Simulation summary

SiHMe3 adsorbed on chlorinated monoclinic HfO2(-111), with 2.3 terminal Cl and 6.9 bridging Cl per nm², coverage 0.76 per nm², intact
functional: r²SCAN+rVV10
shortest nonbonded H···Hf distance between adsorbate H and surface Hf: 3.25 Å

a-In–Ga–Zn–O with cation ratio In:Ga:Zn = 1:3:2, O atom (bonded to 3 In and 1 Zn; 3.78 Å from the defect) at interstitial H (charge -1; as H on metal; nearest metals Zn at 1.8 Å, In at 1.9 Å, Ga at 2.7 Å, In at 3.2 Å and Ga at 3.2 Å)
functional: r²SCAN
remark: such values missed their lab check; a learned potential made the glass; usually not the lowest form at this charge
¹⁷O NMR quadrupolar coupling parameter C_Q: 2.58 MHz
quadrupolar asymmetry: 0.74

clean Ru(0001) surface, band of the Ru-Mo stretch of Mo bonded to five F and three Ru (mixed with the skeletal bend at Mo bonded to five F and three Ru; motion of the slab's own bonds; one mode per cell) at the reacting site after the step MoF6 → MoF5* + F*, 1.0 nm² cell
functional: r²SCAN+rVV10
remark: such values missed their lab check in r2SCAN+rVV10; the product may have lower forms
harmonic wavenumber: 336 1/cm

gaseous W(CO)4(PH3), name: tetracarbonyl(phosphine)tungsten
functional: r²SCAN-D4//ωB97X-D3(BJ)
remark: not checked against measurements
vertical IE: 7.95 eV
adiabatic ionization energy: 7.87 eV
E(neutral) − E(anion) with both at the neutral equilibrium geometry: 1.66 eV
adiabatic electron affinity E_ea: 1.95 eV
anion vertical detachment energy: 2.15 eV

P on Se's site in free-standing monolayer 1T-PtSe2
functional: rev-vdW-DF2
remark: a lower bound, as the guest's own compounds aren't counted; not checked against measurements
formation energy for q = 0, Pt-rich, with μ_P set by black P: 0.39 eV
formation energy for q = 0, Se-rich, with μ_P set by black P: 0.83 eV

reaction of adsorbed MoO2Cl2 with adsorbed Si to give adsorbed MoO2Cl and adsorbed SiCl on Mo(110) pre-covered with 16.9 Si atoms per nm², 1.12 nm² cell
functional: r²SCAN+rVV10//rev-vdW-DF2
remark: the same calculation in rev-vdW-DF2 missed its lab check on clean surfaces' barriers; the surface itself rearranges
E_a of the reverse step, with the products adsorbed apart as the reference: 1.53 eV

gaseous SbH2(NMe2)⁺, doublet, cation of: (dimethylamido)dihydridoantimony
functional: ωB97X-D3(BJ)
Hirshfeld charge of the antimony atom: 0.53 e
partial charge (Hirshfeld) per terminal H on the central Sb: -0.01 e
sum of Hirshfeld atomic charges in the dimethylamido ligand: 0.48 e
unpaired spin population on antimony from Hirshfeld analysis: 0.06
Hirshfeld spin on each terminal H bound directly to the central Sb: 0.02
spin population (Hirshfeld) on N(CH3)2: 0.90

reaction (Cp)* → CHCHCHCHCH* on Rh(111) precovered with 3.0 I per nm², 1.01 nm² cell
functional: rev-vdW-DF2
remark: this method missed its lab check on clean surfaces' barriers
forward barrier E_a,fwd, referenced to the adsorbed reactant: 1.24 eV
reverse activation barrier from the adsorbed product: 0.75 eV
change in apparent activation energy relative to the clean surface, both measured from the gas phase: 0.26 eV

one C atom replacing N in the TiN(111)/o-Hf0.5Zr0.5O2/TiN(111) structure with 5.6 added O per nm², 1.1 Å inside the electrode from interface 1, at a site bonded to 6 Ti, 6.3×10¹³ per cm²
functional: HSE
remark: one site in one model; run without spin; only its sign was checked against measurements
shift of the metal/oxide barrier for electrons (positive toward higher effective work function): 0.00 eV

aqueous cleavage of the Si-Si bond of Si(OH)-Si at a corner of a ten-atom cage cut from silicon and capped with H, as on a (111) face (a cluster model of silicon) by water, 3 further explicit waters, in pure water, associative path
functional: ωB97M-V/SMD//B3LYP-D4
remark: this method missed its lab check; in ωB97M-V/SMD it lies below a neighboring minimum, so is no barrier from that side; the vibrations don't confirm a saddle
Gibbs free energy of TS2 (Si–Si bond cleavage) relative to the separated reactants at 25 °C: 99.6 kJ/mol

clean Cu(111) surface, full inhibitor layer of (diethylamino)trimethylsilane (bound by SiMe3(NEt2) → SiC7H18N* + ½ H2), 1.48 nm² cell, 1.3 molecules per nm²
functional: rev-vdW-DF2//r²SCAN+rVV10
remark: r2SCAN+rVV10 missed its lab check on layers' densities and losses; the full layer is unfavourable at 200 °C and 100 Pa; this layer may not form
mean per-molecule reaction energy (ΔE): 0.05 eV
ΔE_r of re-attaching the weakest-held molecule: 0.17 eV

Langmuir–Hinshelwood step HF* + O* → OH* + F* on Si-terminated tetragonal WSi2(112)
functional: harmonic transition-state theory on rev-vdW-DF2
remark: this method missed its lab check on barriers; the surface itself rearranges; a lower minimum lies just before the saddle; the saddle is mainly another motion than the bond's breaking
200 °C forward rate constant per site at unit coverages, log10(k/s⁻¹): 13.0
300 °C forward rate constant per site at unit coverages, log10(k/s⁻¹): 13.1
400 °C forward rate constant per site at unit coverages, log10(k/s⁻¹): 12.8

SiO2 on the polar faces of GaN, O atom (bonded to 3 Si at 1.75 to 1.82 Å; 4.6 Å from the defect's centre; 4.4 Å into the amorphous SiO2 from the interface at the Ga face (0001) of GaN) at an O vacancy (charge +2; 3.6 Å into the amorphous SiO2 from the interface at the Ga face (0001) of GaN) in a stack
functional: r²SCAN ΔSCF on HSE06 geometries
remark: atoms' shifts narrowly missed their lab check; one small model of the interface; atoms move off their sites
ΔE_B(O 1s) relative to the same atom in the defect-free system: 2.93 eV

shorted FeCAP made of (001)-oriented Pca21 Hf0.5Zr0.5O2 and (111)-oriented, titanium-terminated TiN electrodes, 8 cation planes thick, ordered alloy, rock-salt TiN strained to fit the film, abrupt single-domain model, polarization counted from cubic fluorite, with 1/2 O added for each outermost cation at its top interface, at the bottom electrode
functional: spin-polarized r²SCAN+rVV10 on geometries relaxed without spin
remark: the same calculation in r2SCAN+rVV10 missed its lab check; includes any change in the interface's bonding
change in electron barrier height on polarisation reversal (pointing away from the electrode minus towards it): 0.34 eV

amorphous Ga-Zn oxide (Ga:Zn = 1:2), O atom (bonded to 1 Ga and 2 Zn; 3.10 Å from the defect) at an O vacancy holding one H (charge +1; as H on metal; the missing O was bonded to 2 Ga and 1 Zn; nearest metals Ga at 1.8 Å, Zn at 1.9 Å, Zn at 2.5 Å, Ga at 3.2 Å and Zn at 3.6 Å)
functional: LAK on r²SCAN geometries
remark: such values missed their lab check; a learned potential made the glass; includes a lasting rearrangement of the glass
¹⁷O NMR quadrupolar coupling parameter C_Q: 5.30 MHz

dehydrated amorphous SiO2 with strained, exposed Si sites and 1.4 free OH/nm², C atom (in C2H6N; bonded to 3 H and N; one of 2 alike) of reacted Ta(NMe2)5 (split into C8H24N4Ta (on O) and C2H6N (on Si)), coverage 0.69 per nm²
functional: r²SCAN ΔSCF on r²SCAN+rVV10 geometries
remark: its lab check passed, but had no case like this; one small patch, and a learned potential made the glass; the surface is metastable, as it has a lower form; other products may be lower
E_B(C 1s) (adsorbate-free surface E_vac = 0, calibrated to one experimental line): 291.58 eV

H-covered Si0.75Ge0.25(001)-2×1, strained to the lattice of Si (−1.0%), reaction SiH4(g) + H* → SiH3* + H2(g) (exchange with a surface group; the molecule's Si atom gives one of its own H atoms to the leaving group, and takes the surface's) at a surface Si atom, 2.36 nm² cell
functional: transition-state theory on RPBE//r²SCAN+rVV10
remark: not checked against measurements; one random arrangement of the alloy
base-10 logarithm of the per-site rate (s⁻¹, per free site) of barrier crossing from the gas at 1 Torr and 400 °C: -14.1
base-10 logarithm of the per-site rate (s⁻¹, per free site) of barrier crossing from the gas at 1 Torr and 600 °C: -9.7
base-10 logarithm of the per-site rate (s⁻¹, per free site) of barrier crossing from the gas at 1 Torr and 800 °C: -6.9
base-10 logarithm of the per-site rate (s⁻¹, per free site) of barrier crossing from the gas at 1 Torr and 1000 °C: -4.9

amorphous Al2O3 with 7.2 OH per 100 Å² of surface, (dimethylamino)trimethylsilane adsorbed, 1.11 nm² cell, gas at 10 Pa
functional: transition-state theory on ωB97M-V//r²SCAN+rVV10
remark: not checked against measurements; one patch of a glass that a learned potential made; the slab has a lower form
log10 of the equilibrium fractional coverage of the molecular (non-dissociated) precursor state at 250 °C, ignoring its reactions: -4.7

interstitial O2 in a-InGaZnO with In:Ga:Zn = 5:1:3, mean over sites beside voids
functional: HSE
remark: a learned potential made the glass; not checked against measurements, and a related check on crystals missed
(0/1−) thermodynamic transition level below the conduction band edge: 0.48 eV
(1−/2−) thermodynamic transition level below the conduction band edge: 0.11 eV

amorphous In-Ga oxide (In:Ga = 1:2), Ga atom (bonded to 4 O; 3.60 Å from the defect) at an O vacancy holding two H (charge 0; as two H on metals; the missing O was bonded to 4 Ga; nearest metals Ga at 1.6 Å, Ga at 2.1 Å, Ga at 2.3 Å, Ga at 2.3 Å and Ga at 3.2 Å)
functional: LAK on r²SCAN geometries
remark: such values missed their lab check; a learned potential made the glass
⁷¹Ga C_Q: 16.0 MHz

Al3Zr4 (#191)
functional: RPBE
remark: not checked against measurements
electron-phonon coupling constant λ: 0.305
transport e-ph coupling strength in the a direction, λ_tr,a: 0.302
λ_tr along the c axis: 0.333
ω_log: 18.7 meV

gaseous RuOI, name: iodooxoruthenium
functional: r²SCAN-D4//ωB97X-D3(BJ)
remark: not checked against measurements; a ground state's spin is unsure; probably a little low, as the bonds to iodine come out too short
E(neutral) − E(anion) with both at the neutral equilibrium geometry: 1.99 eV

clean W(110) surface, reaction [C2H5O]* + Hf(MeCp)2Me(OMe) → Me* + [C2H5O]Hf(MeCp)2(OMe) (Hf(MeCp)2Me(OMe) = methoxo(methyl)bis(methylcyclopentadienyl)hafnium) at a full inhibitor layer of ethanol (bound by EtOH → C2H5O* + ½ H2; 6.7 per nm²), 1.48 nm² cell, gas at 10 Pa
functional: transition-state theory on r²SCAN+rVV10
remark: not checked against measurements; a higher saddle may lie on the way; an inhibitor lifts off the surface, over an unknown barrier; from a constrained structure, not a true saddle; includes a rearrangement of the surface; the top may be a constrained point on the way into the layer; with estimated vibrations
log10 of the pre-exponential factor for the reaction from the adsorbed state in s⁻¹ at 250 °C: 9.7
log k (base 10, k in s⁻¹) for the surface reaction from the adsorbed state at 250 °C: -18.3

SiO2/Si(110), O atom (bonded to 2 Si at 1.64 to 1.66 Å with an angle of 130°; 2.5 Å from the defect's centre; 0.9 Å into the amorphous SiO2 from the interface) at interstitial H (charge +1; 1.2 Å into the Si from the interface) in a stack
functional: PBEsol ΔSCF on HSE06 geometries
remark: atoms' shifts narrowly missed their lab check; one small model of the interface; includes a wider rearrangement of the stack
ΔE_B(O 1s) relative to the same atom in the defect-free system: 0.83 eV
O 1s core-level shift in the initial-state approximation, with respect to the same atom in the absence of the defect: 0.86 eV
ΔE_B^final(O 1s), screening term only, vs. the same atom without the defect: -0.03 eV